[LAK ΔSCF on r2SCAN geometries] orthorhombic Hf₀.₅Zr₀.₅O₂ slab between the (111) surfaces of two TiN electrodes, with a further 5.6 O atoms per square nanometre, Ti atom (bonded to 4 N at 2.05 to 2.13 Å and 2 O at 2.14 to 2.21 Å; bonded to the added N; in the electrode's outer plane that the polarization points towards) at interstitial N (1.5 Å outside the electrode's outer plane that the polarization points towards) in a stack (remark: atoms' shifts narrowly missed their lab check; one small model of the interface; the oxide has a head-to-head domain wall; includes a wider rearrangement of the stack): Ti 2p3/2 core-electron binding energy (CEBE) from the Fermi level, with one-line calibration to experiment = 454.73 eV, Ti 2p core-level shift relative to the mean binding energy inside the defect-free electrode = -0.29 eV
[r2SCAN ΔSCF] TiN(001)/monoclinic ZrO₂(010)/TiN(001) capacitor with excess oxygen (5.5 atoms/nm²), Ti atom (bonded to 1 O at 1.96 Å, 5 N at 2.02 to 2.35 Å and 1 F at 2.08 Å; bonded to the added F; in the electrode's outer plane) at F on O's site (2.0 Å into the monoclinic ZrO2(010) from the electrode's outer plane) in a stack (remark: atoms' shifts narrowly missed their lab check; one small model of the interface): Ti 2p3/2 core-electron binding energy (CEBE) from the Fermi level, with one-line calibration to experiment = 456.18 eV, Ti 2p core-level shift relative to the mean binding energy inside the defect-free electrode = 1.14 eV
[PBEsol ΔSCF on r2SCAN+rVV10 geometries] OH-terminated anatase TiO₂(001) (4.7 terminal OH nm⁻²), surface Ti atom (bonded to 5 O, and to F of the adsorbate; 1.5 Å below the adsorbate-free surface's top heavy atom) beside reacted HF (split into F (on Ti) and H (on O)), adsorbate coverage of 0.78 per nm² (remark: its lab check passed, but had no case like this; the real surface's full reconstruction is left out; its calibration, in a metal, may not carry over; other products may be lower; less sure for a transition metal in a compound): Ti 2p3/2 core-level binding energy (CLBE, from the surface's pre-adsorption vacuum level, aligned to one measured peak) = 463.03 eV
[RPBE ΔSCF on r2SCAN+rVV10 geometries] clean C54-TiSi₂(001), surface Ti atom (bonded to 8 Si, and to Cl of the adsorbate; 0.1 Å above the adsorbate-free surface's top heavy atom; one of 2 alike) beside intact adsorbed MoOCl4, adsorbate coverage of 0.64 per nm² (remark: its lab check passed, but had no case like this; the thin slab distorts; the surface is metastable, as it has a lower form; partly dissociated, with a bond stretched by over 18%; its calibration, in a metal, may not carry over; at best metastable, as a reacted form is lower): EB(Ti 2p3/2) (EF = 0, calibrated to one experimental line) = 453.97 eV
[RPBE ΔSCF on r2SCAN+rVV10 geometries] bare Rh(111), Ti atom (bonded to 4 O, and to Rh of the surface) of intact adsorbed Ti(OMe)4, coverage 1.01 per nm² (remark: its lab check passed, but had no case like this; its calibration, in a metal, may not carry over; less sure for a transition metal in a compound): EB(Ti 2p3/2) (EF = 0, calibrated to one experimental line) = 455.32 eV
[PBEsol ΔSCF on r2SCAN+rVV10 geometries] amorphous HfO₂ surface at a coverage of 6.7 OH per nm², Ti atom (bonded to 4 F, and to 2 O of the surface) of intact adsorbed TiF4, adsorbate coverage of 0.84 per nm² (remark: its lab check passed, but had no case like this; one small patch, and a learned potential made the glass; partly dissociated, with a bond stretched by over 18%; its calibration, in a metal, may not carry over; a bond of the surface opens; less sure, as electrons probably drifted into a level that the hole pulls down; less sure for a transition metal in a compound): Ti 2p3/2 core-level binding energy (CLBE, from the surface's pre-adsorption vacuum level, aligned to one measured peak) = 463.30 eV
[r2SCAN ΔSCF on r2SCAN+rVV10 geometries] clean TiN(100), surface Ti atom (bonded to 5 N, and to Cl of the adsorbate; 0.1 Å below the adsorbate-free surface's top heavy atom; one of 4 alike) beside the adsorbed product of the step Si2Cl6 → SiCl3* + SiCl3* (SiCl3 = trichlorosilyl), adsorbate coverage of 0.86 per nm² (remark: its lab check passed, but had no case like this; its calibration, in a metal, may not carry over; the product may have lower forms): EB(Ti 2p3/2) (EF = 0, calibrated to one experimental line) = 454.94 eV